Q: What does HISS give for a (100)-oriented surface of monoclinic InZnRbAs2 (C2/m) (13.5 Å film)?
A: The E_vac − E_VBM is 4.17 eV.

Task: estimate the vdW-DF3-opt2 result for a H_i⁰ center in tetragonal CuPt2Y (P4/mmm) (32-atom cell).
Answer: DOS within ~0.4 eV of EF 0.214 states/eV per atom

Task: estimate the MEAM (force field) result for a (100)-oriented surface of orthorhombic Ni5Mn (Cmmm) (7.0 Å film).
Answer: surface energy σ 1.91 J/m2

Q: What does HSE06 give for a (010)-oriented surface of monoclinic Cd2MgO3 (Cc) (10.4 Å film)?
A: The calculated band gap Eg is 2.36 eV.

Q: What does r2SCAN give for a 2D form of ordered PtS1.5Se0.5 (remark: doubtful)?
A: The E_vac − E_VBM is 6.60 eV.

Task: estimate the HSE06 result for a (110)-oriented surface of tetragonal RuSc4Mg3 (P4/mmm) (11.4 Å film) (remark: doubtful: it includes the strain energy of another functional's geometry).
Answer: surface energy σ 1.35 J/m2

Q: What does BLYP give for monoclinic Al10Cu2Pt3 (C2/m) (remark: doubtful: the k-mesh, or the interpolation on it, may be too coarse)?
A: The DOS within ~0.4 eV of EF is 0.360 states/eV per atom.

Q: What does revPBE0 give for monoclinic Hg3MgCa2O6 (C2/m)?
A: The transverse wave speed cT in a polycrystalline solid is 1.871 km s⁻¹ and the Debye temperature from elastic constants is 246.7 K.

Task: estimate the PET-OMat-S (machine-learned potential) result for rhombohedral TiRb2KCl6 (R-3).
Answer: cell volume per atom 31.6 Å3/atom

Q: What does optB88-vdW give for a Cl_Se center in NaCl-type scandium monoselenide (1 in 16)?
A: The DOS within ~0.4 eV of EF is 0.677 states/eV per atom.

Task: estimate the HSE06 result for In substituting for Zn in CaZnHf2N4 (Cmcm) (1 in 4).
Answer: calculated width of the largest electronic gap close to EF 1.345 eV and calculated HOMO-LUMO gap 0.000 eV

Task: estimate the r2SCAN result for a (11-20)-oriented surface of rhombohedral Mo3W4 (R3m) (11.1 Å film).
Answer: DOS within ~0.2 eV of EF 0.668 states/eV per atom

Task: estimate the r2SCANh result for a Sr_K center (6-fold site) in monoclinic NaK2BP2 (C2/m) (1 in 12).
Answer: calculated HOMO-LUMO gap 0.000 eV, net spin magnetic moment per cell 1 Bohr magnetons and maximum spin magnetic moment on a single atom 0.061 Bohr magnetons

Task: estimate the PBEsol result for a S_Cl center in tetragonal AgScFr2Cl6 (I4/mmm) (1 in 18).
Answer: calculated width of the largest electronic gap close to EF 2.714 eV and calculated HOMO-LUMO gap 0.000 eV

Task: estimate the PBEsol result for a Na_Ti center in cubic Al16Ir7Ti6 (Fm-3m) (1 in 6).
Answer: DOS within ~0.4 eV of EF 0.593 states/eV per atom

Task: estimate the r2SCAN+rVV10 result for Zr substituting for Zn in Cu2ZnSiS4 (Pmn21) (1 in 4).
Answer: calculated width of the largest electronic gap close to EF 1.478 eV and calculated HOMO-LUMO gap 0.249 eV
Experiment gives undoped Cu2ZnSiS4 (orthorhombic, wurtzite-derived, Pmn21) a band gap of 3.25 eV.

Task: estimate the r2SCAN+SOC result for Cu substituting for Au in NbAu2 (Cmcm) (1 in 24) (remark: doubtful: it includes the strain energy of another functional's geometry).
Answer: substitutional energy 0.47 eV

Q: What does r2SCAN+SOC give for a neutral Ag vacancy (6-fold site) in LaAg5 (F-43m) (24-atom cell, La-rich)?
A: The formation enthalpy is 0.49 eV.

Q: What does HSE06 give for a W_Ta⁰ center in trigonal W2Nb3TaC3 (P3m1) (36-atom cell, from the pure elements) (remark: doubtful: it includes the strain energy of another functional's geometry)?
A: The formation enthalpy is 1.25 eV.

Q: What does PBEsol give for a (100)-oriented surface of monoclinic Al2ZnY8 (C2/m) (8.8 Å film)?
A: The surface energy σ is 1.33 J/m2.

Q: What does r2SCAN give for tetragonal Ga4ZnNi3Y2 (P-4m2)?
A: The a-axis lattice constant is 4.037 Å and the lattice constant c is 10.09 Å.

Task: estimate the mBEEF result for ScNiSn (F-43m) (remark: doubtful: it includes the strain energy of another functional's geometry).
Answer: formation energy from the elements -0.70 eV atom⁻¹

Q: What does PBEsol give for Sr substituting for Ba in BaSnO3 (Imma) (1 in 6)?
A: The substitutional energy is 0.07 eV.

Task: estimate the HSE06 result for a W_Mo center in trigonal MoV2TiN4 (P3m1) (1 in 4).
Answer: substitutional energy 0.08 eV

Q: What does HSE06 give for a (001) slab of TiPSe (about 12 Å thick (on the ordered crystal's own axes), with Te for the outermost Se)?
A: The calculated band gap Eg is 0.00 eV.

Q: What does LDA give for a 2D form of Sn2CdO2Br2?
A: The E_vac − E_VBM is 6.09 eV.

Task: estimate the r2SCAN result for Mg2Cd6S3Se5 (Cm).
Answer: a-axis lattice constant 28.51 Å, lattice parameter b 4.245 Å and lattice constant c 7.352 Å

Task: estimate the HSEsol result for an In_Cu⁰ center in tetragonal In5CuY (P4/mmm) (28-atom cell).
Answer: DOS within ~0.4 eV of EF 0.320 states/eV per atom

Task: estimate the r2SCAN result for a (100)-oriented surface of tetragonal Al2Ni2Sc (P4/nmm) (7.6 Å film).
Answer: surface energy σ 1.68 J/m2

Q: What does HSE06 give for the (110) surface of MgPd2Cu (Fm-3m) (8.6 Å film) (remark: doubtful: it includes the strain energy of another functional's geometry)?
A: The surface energy σ is 1.30 J/m2.

Task: estimate the PET-MAD-S 1.6 (machine-learned potential) result for tetragonal PtRh2V3 (P4/mmm).
Answer: single-crystal elastic constant C44 103.5 GPa, Poisson's ratio νH in the Hill approximation 0.311, vL (polycrystal) 5.571 km s⁻¹, transverse wave speed cT in a polycrystalline solid 2.917 km s⁻¹ and Debye temperature from elastic constants 406.5 K

Q: What does PBEsol give for a Ge_I⁰ center (next to 1 Ge and 2 Sr) in a sheet of SrGe2I6 (27-atom cell)?
A: The calculated width of the largest electronic gap close to EF is 0.467 eV and the calculated HOMO-LUMO gap is 0.445 eV.